Calculated properties

At the PET-MAD-S 1.6 (machine-learned potential) level, ordered Sn₀.₂Ge₀.₈Se₀.₅S₀.₁Te₀.₄ [Amm2] shows an energy of formation of -0.1 eV per atom.

According to WC, Zr₂TiGe₂ [P4/mbm] (remark: doubtful: it includes the strain energy of another functional's geometry) has an energy of formation of -0.8 eV per atom.

According to DFT (LDA), ordered PdSe₀.₅S₁.₅ [P2₁] (remark: doubtful: it includes the strain energy of another functional's geometry) has an energy of formation of -0.3 eV per atom.

According to MS0, AuCu₃ [Pmmm] (remark: doubtful: it includes the strain energy of another functional's geometry) has an energy of formation of 0.0 eV per atom. Measurements on AuCu3 (phase not stated) find a formation enthalpy of -27.5 kJ/mol (298 K).